At the DFT-PBE level, Si_Bi in CuBi intermetallic (P63/mmc) (1 in 16) (remark: doubtful: it includes the strain energy of another functional's geometry) shows a substitutional energy of 0.48 eV.